Calculated properties

- W (Pm-3n), -0.5% uniaxial strain along [110]: MACE-MPA-0 (machine-learned potential) (remark: without LO-TO splitting) top optical phonon 187 cm-1
- ZnHgTi2O6 (R3): r2SCAN (remark: without LO-TO splitting) top optical phonon 693 cm-1
- Sr2Ru4Ge2AsP (Amm2): HSE06 (remark: without LO-TO splitting) top optical phonon 394 cm-1
- Ca3PBr3 (Pm-3m): PBEsol (remark: without LO-TO splitting) top optical phonon 227 cm-1